Calculations on the (11-20) facet of NiPd2Co (space group R3m, rhombohedral) (slab thickness = 6.6 Å) with PBEsol yield an avg. NN distance rNN of 2.442 angstrom, a film thickness t from the outermost nuclear positions of 5.414 angstrom and a shortest interatomic distance of 2.316 angstrom.